Calculations on the reaction O-H* + Ru(chd)(CO)3 → O-Ru(CO)3(chd·H)* (Ru(chd)(CO)3 = tricarbonyl(1,3-cyclohexadiene)ruthenium) at a full inhibitor layer of butylphosphonic acid (bound by BuPO3H2 + OH* → PC4H10O3* + H2O; 0.7 per nm²) on SiOCH model surface of methylated a-SiO2 (2.8 Si-CH3/nm², 1.4 OH/nm²) (1.45 nm² periodic slab model) with r²SCAN+rVV10 (remark: an unconfirmed saddle; one patch of a glass that a learned potential made; the slab may have a lower form) yield a reacting H-C distance at the transition state of 1.21 Å, a reacting Ru-O distance at the transition state of 2.84 Å, a reacting O-H distance at the transition state of 1.62 Å and a reacting Ru-C distance at the transition state of 2.27 Å.